DFT results

Q: What does HISS give for the cubic V4GaSe8(001) surface (10.0 Å film) (remark: doubtful: this k-mesh is coarse for a metal)?
A: The electron affinity is 5.26 eV.

Task: estimate the r²SCAN+rVV10 result for a vanadium atom occupying a molybdenum lattice site in intermetallic W4Mo in I4/m (1 in 5).
Answer: substitution energy -0.48 eV

Task: estimate the DFT (r2SCAN) result for the intermetallic LaIrZn(11-20) surface in P-6m2 (8.6 Å film).
Answer: work function 3.32 eV

Task: estimate the DFT (PBEsol) result for a tungsten atom occupying a scandium lattice site (WSc) (8-fold site) in intermetallic Sc3CoCu2 in Cmmm (16.7% W).
Answer: density of states within about 0.4 eV of the Fermi level 0.819 states/eV per atom, net spin moment of the cell 0.000 μB and largest spin moment on one atom 0.000 μB

Task: estimate the rMS-RPBEl result for Ta2PdAl3 in P63/mmc.
Answer: density of states within about 0.4 eV of the Fermi level 0.384 states/eV per atom

Task: estimate the PBEsol+DMFT result for silver nickel gallium fluoride (Ag2NiGaF8) in Cmmm.
Answer: largest lasting moment of a d shell in the paramagnet 1.902 μB and largest instantaneous moment of a d shell 1.928 μB

Task: estimate the DFT (PBEsol) result for intermetallic Zr2WCr2Mo in C2/m.
Answer: volume 16.3 Å³ per atom

Q: What does r²SCAN+SOC give for a gold atom occupying a zinc lattice site (AuZn) (11-fold site) in intermetallic LaPt4Zn6 in P-6m2 (1 in 18)?
A: The density of states within about 0.4 eV of the Fermi level is 0.354 states/eV per atom.

Task: estimate the r²SCAN+D3(BJ) result for MoVS3Se in P3m1.
Answer: density of states within about 0.4 eV of the Fermi level 0.155 states/eV per atom, spin polarisation near the Fermi level -46.36 % and largest spin moment on one atom 0.960 μB

Q: What does DFT (PBEsol) give for Co substituting for Ga in Mg2GaSbN4 in Pmn21 (1 in 4)?
A: The substitution energy is 2.84 eV.

Q: What does DFT (r2SCAN) give for Rb2KTaNb2O9 in P3m1?
A: The mean electron effective mass is 0.81 electron masses.

Q: What does SCAN+rVV10 give for Br substituting for Te (12-fold site) in Pd20Te7 in R-3 (1 in 14) (remark: doubtful: it includes the strain energy of another functional's geometry)?
A: The substitution energy is 1.73 eV.

Task: estimate the DFT (r2SCAN) result for the intermetallic IrCo4(101) surface in I4/mmm (7.6 Å film).
Answer: work function 4.55 eV

Task: estimate the DFT (r2SCAN) result for a silicon atom occupying an oxygen lattice site (SiO) (4-fold site) in CaIrO3-type magnesium metagermanate (1 in 30).
Answer: substitution energy 8.85 eV

Task: estimate the DFT-LDA result for S1 Sb2 Se2 in R3m.
Answer: mean electron effective mass 0.19 electron masses

Q: What does DFT (PBEsol) give for the intermetallic Ag3In(100) surface in I4/mmm (4.2 Å film)?
A: The work function is 4.31 eV.

Task: estimate the r²SCAN-L result for a platinum atom occupying a copper lattice site (PtCu) in intermetallic Ti2CuAl3 in P3m1 (1 in 4).
Answer: density of states within about 0.4 eV of the Fermi level 0.720 states/eV per atom

Q: What does DFT-LDA give for PdCoIn4 in P4/mmm?
A: The volume is 19.6 Å³ per atom.

Q: What does BEEF-vdW give for a tin atom occupying an indium lattice site (SnIn) (site 2 of 3) in intermetallic Ni6AuIn4Bi in P-6m2 (1 in 12)?
A: The substitution energy is -0.14 eV.

Task: estimate the HISS result for the intermetallic RhCu5(100) surface in Cmmm (7.3 Å film) (remark: doubtful).
Answer: density of states within about 0.2 eV of the Fermi level 0.224 states/eV per atom

Task: estimate the DFT-LDA result for intermetallic TiNi2Al5 in I4/mmm (remark: doubtful: it includes the strain energy of another functional's geometry).
Answer: formation energy -0.58 eV per atom

Task: estimate the DFT (PBEsol) result for a chromium atom occupying a germanium lattice site (CrGe) in alpha-germanium telluride in R3m (12.5% Cr).
Answer: net spin moment of the cell 4 μB and largest spin moment on one atom 3.650 μB

Task: estimate the mBEEF result for a gallium atom occupying an indium lattice site (GaIn) in intermetallic Ni3In in P6_3/mmc (1 in 6).
Answer: density of states within about 0.4 eV of the Fermi level 0.689 states/eV per atom, spin polarisation near the Fermi level -42.19 %, net spin moment of the cell 6.639 μB and largest spin moment on one atom 0.428 μB

Q: What does DFT (PBEsol) give for a zinc atom occupying a gold lattice site (ZnAu) in intermetallic PdAuAg6 in P-6m2 (1 in 6)?
A: The density of states within about 0.4 eV of the Fermi level is 0.270 states/eV per atom.